compound, case, method, remark, "Rice-Wang ΔW_sep per solute, solute retained on the cleaved Ir surface (< 0 embrittling) [eV]"
manganese at the coincidence-lattice interface of iridium (111) with the nitrogen-terminated (111) face of TiN, "1 solute per 1.02 nm², 16:13 surface unit cell match, twist angle 13.9°, TiN strain 0.8% and 0.8%", GGA-PBEsol, "the same calculation in r2SCAN missed its lab check; an idealized interface, with no sites tried inside the TiN", -0.45